Calculated properties

Task: estimate the ωB97M-V/SMD//B3LYP-D4 result for the first intermediate in the aqueous cleavage of the Si-C bond of SiF3-C(SiH3)3 (a cluster model of SiC or SiCO) by HF2⁻ (3 further explicit waters, etchant at 1 mol/L, associative path; at this point: adduct).
Answer: Si-C Wiberg bond order (bond to the leaving group) 0.72, intrinsic atomic orbital charge on the central Si 1.94 e and intrinsic atomic orbital charge on the leaving C -1.45 e

Q: What does HSE06-D3(BJ)//r2SCAN+rVV10 give for the etch step (*Si)3Si(OH) + HF(g) + H2O(g) → (*Si)3SiF + H2O(g) + H2O(g) (HF replacing OH, with H2O as the proton's relay) on OH/Si(111) at 1 ML coverage (one OH on every topmost Si) (A_cell = 1.15 nm²) (remark: r2SCAN+rVV10 missed its lab check on barriers; a higher saddle may lie on the way)?
A: The activation barrier (from the adsorbed state) is 1.03 eV, the transition-state energy (relative to the separated reactants) is -0.60 eV, the reverse barrier (from the adsorbed products) is 0.78 eV and the overall barrier (largest rise from any state to a later one, desorption included) is 1.37 eV.

Task: estimate the ωB97M-V//ωB97X-D3(BJ) result for the gas-phase dissociation Se(OH)(OtBu)⁺ → Se(OH) + OtBu⁺ (rearranged) (remark: not checked against measurements).
Answer: dissociation energy at 0 K 0.23 eV

Task: estimate the r2SCAN ΔSCF on HSE06 geometries result for an N atom (bonded to 3 Si at 1.76 to 1.77 Å; 3.4 Å from the defect's centre; 0.7 Å into the amorphous Si3N4 from the interface) at an N vacancy (charge 0; spin moment 1 μB; 1.2 Å into the amorphous Si3N4 from the interface) in a stack of Si3N4 on (111) silicon (remark: atoms' shifts narrowly missed their lab check; one small model of the interface; the mean of any spin-split line).
Answer: core-level N 1s binding-energy shift (relative to the mean line inside the amorphous Si3N4 without the defect) -0.41 eV

Q: What does PBEsol on r2SCAN geometries give for Zr on Nb's site in NbSi2 in P6222 (rich limits set by the pure elements or spontaneous vacancies, ignoring other compounds) (remark: not checked against measurements)?
A: The solution energy (Nb-rich, Zr from bulk Zr) is 0.09 eV and the solution energy (Si-rich, Zr from bulk Zr) is -1.88 eV.

Task: estimate the rev-vdW-DF2 result for the band of the antisymmetric Si-C stretch of CH3 bonded to Si (mixed with the rock of CH3 bonded to Si; 2 modes per cell) at the reacting site after the step O-H* + SiMe3(NMe2) → O-SiMe3* + HNMe2 on hydroxylated monoclinic HfO2(-111), with 2.3 terminal OH and 2.3 bridging OH per nm² (1.3 nm² cell) (remark: the product may have lower forms).
Answer: mean length of the stretching bonds 1.875 Å

Q: What does PBEsol ΔSCF on r2SCAN+rVV10 geometries give for a C atom (in a molecule with no bond to the surface; bonded to 3 H and N; one of 4 alike) of intact adsorbed W(NtBu)2(NMe2)2 on hydroxylated α-Al2O3(0001) (15.3 bridging OH/nm²) (adsorbed at a surface density of 0.73 × 10¹⁴ per cm²) (remark: not checked against measurements)?
A: The core-level C 1s binding-energy shift (relative to C bonded to 3 H and N in gaseous W(NtBu)2(NMe2)2) is -0.94 eV.

Task: estimate the harmonic transition-state theory on optB88-vdW//rev-vdW-DF2 result for the reaction ZrCp2Cl2* + Al(CH3)3* → ZrCp2Cl* + Al(CH3)3Cl* on Al-terminated D023-ZrAl3(110) (remark: the same calculation in rev-vdW-DF2 missed its lab check on barriers; the path may rise further; only an estimate, as no saddle converged).
Answer: log10 of the forward rate constant in s⁻¹ (200 °C, per site at unit coverages) 9.3, log10 of the forward rate constant in s⁻¹ (300 °C, per site at unit coverages) 10.1, log10 of the forward rate constant in s⁻¹ (400 °C, per site at unit coverages) 10.6 and log10 of the backward rate constant in s⁻¹ (300 °C, per site at unit coverages) 9.4

Q: What does binary-encounter-Bethe (BEB) theory on G0W0 levels//ωB97X-D3(BJ) give for gaseous MnH (name: manganese monohydride) (remark: not checked against measurements; a ground state's spin is unsure)?
A: The peak total electron-impact ionization cross section is 4.89 Å² and the electron energy at the peak of the ionization cross section is 58 eV.

Q: What does DFT-HSE06 give for substitutional F on the O site in amorphous Ga-Zn-O (Ga:Zn = 1:2) (O site with Ga–O = 1.89 Å and Zn–O = 1.96, 2.01, 2.02 Å before defect formation) (remark: a learned potential made the glass; not checked against measurements; one site in one model)?
A: The Fermi level, counted upwards from the conduction band minimum, at which the ion takes two electrons and parts into a neutral O vacancy and a distant ion (charge +1) is 0.35 eV.

Q: What does PBEsol + Kubo-Greenwood give for a random distribution of interstitial oxygen in orthorhombic TiSi2 in Cmcm (6.1 per 100 lattice sites, begun on the site that a later DFT search found, atoms at rest, averaged over directions) (remark: not checked against measurements)?
A: The residual resistivity is 127 μΩ cm and the residual resistivity per defect concentration is 21 μΩ cm per % of sites.

Task: estimate the DFT-r2SCAN result for an O atom (bonded to 2 In and 2 Ga; 2.89 Å from the defect) at an O vacancy (charge 0; the missing O was bonded to 3 Ga; nearest metals Ga at 1.4 Å, Ga at 1.9 Å, Ga at 2.3 Å, In at 3.4 Å and Ga at 3.7 Å) in amorphous In-Ga-O with In:Ga = 1:1 (remark: such values missed their lab check; a learned potential made the glass).
Answer: quadrupole coupling C_Q of ¹⁷O 3.68 MHz and field-gradient asymmetry η 0.30

Q: What does optB88-vdW//rev-vdW-DF2 give for the reaction 2 Ni(PF3)4(g) + 3 Al(CH3)3(g) → Ni2Al3(s) + 8 PF3(g) + 9/2 C2H6(g) (remark: this method missed its lab check, putting depositions too far uphill)?
A: The electronic reaction energy is -1.70 eV, the reaction free energy with each gas at 1 bar (200 °C) is -6.26 eV, the reaction free energy with each gas at 1 bar (300 °C) is -7.18 eV and the reaction free energy with each gas at 1 bar (400 °C) is -8.05 eV.

Task: estimate the rev-vdW-DF2 result for the reaction CoCp(CO)2(g) + 12 N2O(g) → Co(s) + 7 CO2(g) + 5/2 H2(g) + 12 N2(g) (remark: this method missed its lab check, putting depositions too far uphill).
Answer: electronic reaction energy -28.29 eV, reaction free energy with each gas at 1 bar (200 °C) -34.79 eV, reaction free energy with each gas at 1 bar (300 °C) -35.95 eV and reaction free energy with each gas at 1 bar (400 °C) -37.14 eV

Task: estimate the HSE06 on r2SCAN geometries result for an O atom (bonded to 1 In, 2 Ga and 1 Zn; 3.28 Å from the defect) at interstitial H (charge +1; as a hydroxyl; nearest metals Ga at 2.4 Å, Zn at 2.5 Å, Ga at 3.1 Å, Ga at 3.2 Å and Ga at 3.3 Å) in amorphous In-Ga-Zn oxide (In:Ga:Zn = 1:4:1) (remark: such values missed their lab check; a learned potential made the glass; includes a lasting rearrangement of the glass; the sign means little, as η is near 1).
Answer: quadrupole coupling C_Q of ¹⁷O 1.72 MHz

Task: estimate the HISS result for In on P's site in zinc-blende InP in F-43m (net spin 3 μB at charge +1 and 2 μB at charge 0) (remark: such values missed their lab check).
Answer: relaxation energy (charge +1, from the geometry of charge 0) 0.27 eV, Huang Rhys factor (charge +1, from the geometry of charge 0) 18, effective phonon energy (charge +1, along the +1/0 configuration coordinate) 14 meV, relaxation energy (charge 0, from the geometry of charge +1) 0.30 eV, Huang Rhys factor (charge 0, from the geometry of charge +1) 17 and effective phonon energy (charge 0, along the +1/0 configuration coordinate) 16 meV

Q: What does G0W0@ωB97X-D3(BJ)//ωB97X-D3(BJ) give for gaseous Mo(PhEt)(CO)3 (name: tricarbonyl(ethylbenzene)molybdenum) (remark: not checked against measurements)?
A: The binding energy of occupied level 13 (counted from the highest, with levels of like energy grouped) is 15.0 eV, the binding energy of occupied level 14 (counted from the highest, with levels of like energy grouped) is 15.1 eV, the binding energy of occupied level 15 (counted from the highest, with levels of like energy grouped) is 15.6 eV, the binding energy of occupied level 16 (counted from the highest, with levels of like energy grouped) is 16.4 eV, the binding energy of occupied level 17 (counted from the highest, with levels of like energy grouped) is 17.6 eV and the binding energy of occupied level 18 (counted from the highest, with levels of like energy grouped) is 17.9 eV.

Task: estimate the DFT-PBEsol result for a foreign Sb atom on the (100) crystal face of cubic Cu in Fm-3m (stepped (9 -1 1) surface without reconstruction, 11.4 Å terraces, steps parallel to [011], one first-layer Cu at the bottom of the step replaced by Sb every 7.6 Å along the step).
Answer: height above the unrelaxed step edge -1.13 Å, offset from the unrelaxed step edge towards the lower terrace 1.67 Å and shortest Sb-Cu distance 2.48 Å

Q: What does LAK on r2SCAN geometries give for an O atom (bonded to 1 In, 1 Ga and 1 Zn; 2.59 Å from the defect) at an O vacancy (charge 0; the missing O was bonded to 1 Ga and 3 Zn; nearest metals Zn at 1.5 Å, Ga at 1.6 Å, Zn at 2.0 Å, Zn at 2.7 Å and Zn at 3.5 Å) in amorphous In-Ga-Zn oxide (In:Ga:Zn = 1:3:6) (remark: such values missed their lab check; a learned potential made the glass)?
A: The quadrupole coupling C_Q of ¹⁷O is 4.92 MHz.

Task: estimate the RPBE on r2SCAN geometries result for Sb incorporated on the Nb sublattice in hexagonal NbN in P-6m2 (chemical-potential range limited by precipitation of the pure elements or by vacancies forming spontaneously, without other compounds as competing phases) (remark: not checked against measurements).
Answer: solution energy (Nb-rich, Sb from bulk Sb) 5.29 eV and solution energy (N-rich, Sb from bulk Sb) 3.38 eV

Q: What does HSE06-D3(BJ)//r2SCAN+rVV10 give for the etch step (*N)2(*NH)SiH + H2O(g) → (*N)(*NH)SiH(OH) + *NH (H2O breaking the Si-N back bond (to *N)) on β-Si3N4(0001) with 6.0 Si-H and 6.0 NH per nm² (1.50 nm² cell) (remark: not checked against measurements)?
A: The adsorption energy before reaction (negative if bound) is -0.38 eV, the reaction energy (from the separated reactants to the product) is 0.63 eV and the reaction energy (from the separated reactants to the product, at the best site found) is -0.06 eV.

Q: What does r2SCAN+rVV10 with HSE06 band edges give for Be incorporated on the Sb sublattice in orthorhombic Sb2Se3 (Wyckoff position 4c, coordinated by 6 Se at an average distance of 2.95 Å) (remark: this method missed its lab check)?
A: The transition level above valence band (+1/-1) is 0.48 eV and the transition level below conduction band (+1/-1) is 0.94 eV.

Q: What does DFT-HSE06 give for interstitial F in a TaN(001)/a-SiO2/TaN(001) stack with an excess of 4.0 O per nm² (separation of 1.7 Å from the electrode's top atomic plane facing interface 1, areal concentration 8.0×10¹³ cm⁻²) (remark: one site in one model)?
A: The number of Bader electrons that the electrode gains from the defect is -0.53 and the Bader charge of the F atom is -0.73 e.

Q: What does RPBE//rev-vdW-DF2 give for the reaction Si2Cl6* → 2 SiCl3* on Si-terminated tetragonal MoSi2(112) precovered with 2.4 (CH3)3CN per nm² (slab cell with a surface area of 1.65 nm²) (remark: only an estimate, as no saddle converged)?
A: The energy of the transition state relative to the gas-phase reactant is 2.71 eV.

Task: estimate the result of a mean-field microkinetic model on optB88-vdW//rev-vdW-DF2 (worse than guessing on published processes) for thermal atomic layer deposition of WSi2 from WO2Cl2 followed by SiH2Cl2 on the Si-terminated (112) surface of tetragonal WSi2 (doses: 10 Pa for 2 s then 100 Pa for 10 s, with 5 s purges) (remark: this model missed its lab check; some by-products' volatility is assumed; saturation is unsure, as dense layers rebuild the surface; no growth of WSi2, with solid SiO2 favoured; that may be false, as this functional puts deposition too far uphill; not yet steady).
Answer: net Si growth per cycle (100 °C) 0.00 atoms/nm² and net W growth per cycle (100 °C) 0.00 atoms/nm²

Q: What does r2SCAN molecular dynamics give for one impact of a neutral 25 eV Xe atom on bare Mo(110) surface (launched straight down at a 0 K slab, toward a spot 0.1 Å from the highest Mo atom, on a line 0.10 Å from a top Mo and 1.47 Å from another Mo 2.1 Å below the top) (remark: the total energy wasn't well conserved; one trajectory, not a mean)?
A: The kinetic energy of the atoms that stay (at the run's end, after 565 fs) is 3.80 eV, the gain in potential energy (at the run's end, after 565 fs) is 5.54 eV and the energy carried off by the damping that stands for the surrounding solid (at the run's end, after 565 fs) is 10.41 eV.

Q: What does LAK with a full core hole on r2SCAN geometries give for an O atom (neighbours In at 2.01 Å (which has 5 O), In at 2.02 Å (5 O), In at 2.11 Å (6 O)) in amorphous In-Zn-O with In:Zn = 5:1 (quenched configuration 7, free of defects, after an energy-lowering rearrangement, broadening width 1 eV, measured ZnO peak used as the energy calibration standard) (remark: not checked against measurements; a learned potential made the glass)?
A: The peak cross-section of the O K-edge absorption (1st of 4 peaks) is 0.81 Mb, the peak cross-section of the O K-edge absorption (2nd of 4 peaks) is 0.89 Mb, the peak cross-section of the O K-edge absorption (3rd of 4 peaks) is 0.64 Mb and the peak cross-section of the O K-edge absorption (4th of 4 peaks) is 0.34 Mb.

Q: What does LDA on r2SCAN+rVV10 geometries give for a shorted parallel-plate capacitor made of (0001)-oriented WZ Al0.67Sc0.33N and (111)-oriented, titanium-terminated TiN electrodes (8 cation planes thick, ordered alloy with zigzag chains of the rarer cation, rock-salt TiN strained to fit the film, abrupt single-domain model, with 1/3 N removed and 1/3 O added for each outermost cation at its top interface, polarized away from the top interface) (remark: not checked against measurements; the electrode is strained by up to 5.6%; a band edge may be pinned at the Fermi level)?
A: The out-of-plane electric field in the film (negative if it opposes the polarization) is 7.2 MV/cm.

Task: estimate the HSE06 at r2SCAN's lattice result for interstitial O adjacent to Sc incorporated on the Si sublattice in 4H-SiC in P6_3mc (4H polytype, charge state +1, C1 symmetry, close to Cs) (remark: the ground state's spin is unsure).
Answer: bond length O-C (at the defect) 1.361 Å

Task: estimate the DD-PBE0 on r2SCAN geometries result for an extra Ir atom in amorphous SiO2 with one OH group to six Si (mean over cells' lowest sites) (remark: not checked against measurements; the glass is a bond-switching model; this method may prefer other sites).
Answer: transition level above valence band (+2/+1) 4.45 eV and transition level above valence band (+1/0) 5.27 eV

Task: estimate the DFT-r2SCAN result for H_i near the Si3N4/Al0.25Ga0.75N interface, both polar faces of Al0.25Ga0.75N (in amorphous Si3N4, 0.1 Å from interface 2 with N-face Al0.25Ga0.75N(000-1), bonded to 1 N in charge state +1 and to 1 Si in charge state -1) (remark: one site in one model; one charge is only metastable; the H stays a proton, with its electrons on the stack's own atoms; the same calculation in HSE06 missed its lab check).
Answer: transition level above valence band of Al0.25Ga0.75N (+1/0) 3.07 eV

Task: estimate the r2SCAN+rVV10 result for one Ru adatom on the Au(111) surface biaxially compressed by 1.5%.
Answer: distance to the nearest Au atom (at its lowest site) 2.61 Å, height above the clean surface's outermost atom (at its lowest site) 1.89 Å, Bader charge (at its lowest site) 0.45 e and magnitude of its Hirshfeld spin moment (at its lowest site) 2.83 μB